2,2,6,6-tetramethyl-3,5-heptanedione (enol) adsorbed on Mo(110), with half a layer of O in threefold hollows (2×1) (coverage 0.55 per nm², intact) was studied in r2SCAN+rVV10 (remark: not checked against measurements; at best metastable, as a reacted form is lower in r2SCAN+rVV10), where its adsorption energy, negative when adsorption is favourable equals -1.32 eV. Within r2SCAN+rVV10, the reaction Ge2H6 → GeH2(GeH3)* + H* on bare Si0.5Ge0.5(100), with buckled dimers (p(2×2)) (1.22 nm² cell) (remark: this method missed its lab check on barriers; a lower path may exist; one random arrangement of the alloy) is found to have a barrier height measured from the adsorbed state of 0.24 eV and an E_TS relative to the separated reactants of -0.47 eV. gaseous HfCpMe (name: (cyclopentadienyl)(methyl)hafnium) was studied in binary-encounter-Bethe (BEB) theory on Hartree-Fock orbitals with an ωB97M-V threshold (remark: not checked against measurements; Hartree-Fock's electronic state may differ from DFT's; spin-contaminated), where its total electron ionization (EI) cross-section maximum equals 19.7 Å² and its electron kinetic energy at the ionisation cross-section peak (E_peak) equals 66 eV. Within ωB97X-D3(BJ), gaseous Al(O2CH)3⁻ (doublet, rearranged, anion of: tris(formato)aluminium) (remark: the ion is at best metastable) is found to have a shortest Al–O distance of 1.781 Å. Si–Cl bond scission in SiH3-Cl by F⁻(aq) (3 further explicit waters, etchant at 1 mol/L, associative path) was studied in ωB97M-V/SMD//B3LYP-D4 (remark: this method missed its lab check), where its ΔG of the reactant complex vs. separated reactants (25 °C) equals 30.0 kJ/mol, its ΔG(separated reactants → intermediate adduct) at 25 °C equals -29.1 kJ/mol and its relative free energy of the product complex (PC) at 25 °C, with the sum of the isolated reactants set to zero equals -36.3 kJ/mol. Within r²SCAN, wurtzite-type Al0.67Sc0.33N with gallium substituted on 8.33% of the cation sites ((0001) film at -3% biaxial strain, one quasi-random Al28Sc16Ga4N48 cell) (remark: the same calculation in r2SCAN+rVV10 missed its lab check) is found to have an ε∞ (E ⊥ c) of 5.02 and a high-frequency dielectric constant parallel to the c axis of 5.22. Within r2SCAN-D4//ωB97X-D3(BJ), the ionizing electron–molecule collision e + Ir(CO) → CO + Ir⁺ + 2e in the gas phase (remark: not checked against measurements; a ground state's spin is unsure) is found to have a 0 K thermochemical threshold energy of 11.98 eV. Within r2SCAN+rVV10, a vacuum-separated Hf0.5Zr0.5O2 (010) slab containing 6 cation layers and constructed from the monoclinic structure (space group P21/c) (Hf and Zr in alternate planes, with 4 H2O taken up on each face per 27 Å² cell) (remark: not checked against measurements; some molecules are loosely bound and turn easily; sensitive to the arrangement of H) is found to have a mean Bader charge of H2O bound to no cations (at the face with the higher vacuum level) of 0.00 e. atomic N on the Ta(110) surface (1.6 N atoms/nm², most stable site) was studied in rev-vdW-DF2 (remark: this method missed its lab check on pure metals), where its N adsorbate formation energy relative to NH3(g) less 3/2 H2(g) (negative means exothermic) equals -2.11 eV. Within rev-vdW-DF2//r2SCAN+rVV10, the reaction [CH3S]* + HfCp(NMe2)3 → NMe2* + [CH3S]Hf(C5H5)(NMe2)2 (HfCp(NMe2)3 = (cyclopentadienyl)tris(dimethylamido)hafnium) at a full inhibitor layer of methanethiol (bound by MeSH → CH3S* + ½ H2; 8.1 per nm²), less one molecule per cell, on bare W(110) slab (1.48 nm² cell) (remark: not checked against measurements; from a constrained structure, not a true saddle; the reference layer relaxed to a lower form) is found to have an E_TS relative to the separated reactants of 4.76 eV. Within HSE06, interstitial Si in diamond cubic Si (space group Fd-3m) (charge +1, spin 1/2, about C3v symmetry, nucleus: Si with 4 Si at 2.35 to 2.36 Å, 5.68 Å from the atom with the most spin, mean of 3 alike) (remark: this charge is never the stable one) is found to have a Voronoi spin population of the atom of 0.003 electrons and an atomic s spin population ρ_s (PAW sphere) of 0.002 electrons. Within DD-PBE0 on HSE06 geometries, B on Ga's site next to interstitial N in wurtzite GaN (space group P63mc) (charge +2, spin 1/2, about Cs symmetry, nucleus: Ga with 4 N at 1.91 to 2.00 Å, 2.78 Å from the atom with the most spin, mean of 4 alike) is found to have a ⁶⁹Ga quadrupole coupling constant of 31.4 MHz and a Voronoi spin population of the atom of 0.022 electrons. the Cu(110) surface carrying 16.7 adsorbed bromine atoms per nm², with no termination before adsorption (0.72 nm² cell) was studied in r2SCAN+rVV10 (remark: a rebuilt layer, which a real surface needn't reach), where its N_broken (back bonds, per cell) equals 26. Within harmonic transition-state theory on optB88-vdW//rev-vdW-DF2, AlCl3(a) → AlCl2(a) + Cl(a) on the Ru(0001) facet (remark: the same calculation in rev-vdW-DF2 missed its lab check on barriers; it probably has a faster way to split; no saddle, as the path falls straight to the products) is found to have a log10(k_f/s⁻¹) at 200 °C of 13.0, a log10(k_f/s⁻¹) at 300 °C of 12.9, a log10(k_f/s⁻¹) at 400 °C of 12.9, a log10 of the reverse rate constant in s⁻¹ at 300 °C, per site at unit coverages of 10.3 and a log₁₀ of the surface reaction probability per collision from the gas phase at 300 °C of 0.0. Within LAK on r2SCAN geometries, an O atom (bonded to 1 In, 1 Ga and 1 Zn; to 1 In, 1 Ga and 2 Zn without the defect; 2.52 Å from the defect) at interstitial H (charge -1; as H on metal; nearest metals Zn at 1.7 Å, In at 1.9 Å, Zn at 3.0 Å, Ga at 3.3 Å and Ga at 3.5 Å) in InGaZnO4 (amorphous, low density, 5.53 g/cm³) (remark: such values missed their lab check; a learned potential made the glass; usually not the lowest form at this charge; the sign means little, as η is near 1) is found to have a ¹⁷O NMR quadrupolar coupling parameter C_Q of -3.97 MHz. N occupying an interstitial site at the CsCl-type NiAl Σ5 (310)/[001] symmetric tilt grain boundary (1.29 solute atoms per nm²) was studied in r²SCAN, where its minimum N-Al distance equals 1.81 Å, its minimum N-Ni distance equals 2.03 Å and its segregation-induced normal expansion of the grain boundary, relative to the undecorated boundary equals 0.03 Å. Within binary-encounter-Bethe (BEB) theory on Hartree-Fock orbitals with an ωB97M-V threshold, gaseous GeCl2(NH3) (name: amminedichlorogermanium) (remark: not checked against measurements) is found to have a total electron ionization (EI) cross-section maximum of 13.0 Å² and an electron kinetic energy at the ionisation cross-section peak (E_peak) of 66 eV. Within ωB97X-D3(BJ), the product complex for MoOF4 + SiH(OSiH3)3 → MoH(O)F3 + SiF(OSiH3)3 in the gas phase (singlet; second reactant: a molecular model of a hydride; surface modeled: silica) is found to have a Si–F separation for the bond created by the reaction of 1.62 Å and a bond order (Mayer) of the Si–F bond formed on going from reactants to products of 0.96. the reaction Co(CH3NC(CH3)NCH2)(Me-amd)* → Co(Me-amd)* + CH3NC(CH3)NCH2* on Al/Co-terminated CoAl(110) (Me-amd: N,N'-dimethylacetamidinate) was studied in harmonic transition-state theory on optB88-vdW//rev-vdW-DF2 (remark: the same calculation in rev-vdW-DF2 missed its lab check on barriers; only an estimate, as no saddle converged), where its log10(k_f/s⁻¹) at 200 °C equals 7.1, its log10(k_f/s⁻¹) at 300 °C equals 7.9, its log10(k_f/s⁻¹) at 400 °C equals 8.4 and its log10 of the reverse rate constant in s⁻¹ at 300 °C, per site at unit coverages equals 6.9. the reaction Ta(SiH3)Cl4(g) + e⁻ → TaCl4⁺(g) + SiH3(g) + 2e⁻ was studied in r2SCAN-D4//ωB97X-D3(BJ) (remark: not checked against measurements), where its 0 K thermochemical threshold energy equals 8.85 eV. Within DD-RSH-CAM + a hydrogenic model with r2SCAN's band mass, interstitial Au (Au_i) in zincite (ZnO) (remark: a lower state may be missing; spin-orbit coupling matters here, and is left out; less sure for a partly filled d or f shell; the host's gap may be too wide; this method missed its lab check) is found to have a donor level (+1/0) above E_v of 3.91 eV and a donor level (+1/0) below E_c of 0.03 eV. Within RPBE//rev-vdW-DF2, the reaction SiBr2I* → SiBr2* + I* on Si-terminated Mo3Si(110) (remark: not checked against measurements) is found to have a reaction energy at infinite separation of the adsorbed species of -0.04 eV. Within LDA, wz-GaN:Mg,Sn with 25% Mg and 25% Sn as percentages of all cation sites (stress-free, one quasi-random Ga24Mg12Sn12N48 cell) (remark: not checked against measurements; the gap is narrow, which makes responses unsure) is found to have a k_t^2 of 4.9 %. Within r2SCAN+rVV10, Y-doped rocksalt Al0.83Sc0.17N with 4.17% of the cation sites substituted (stress-free, one quasi-random Al38Sc8Y2N48 cell) is found to have an ECN(N) of 5.8 and a d_mean(N), bond length of 2.075 Å.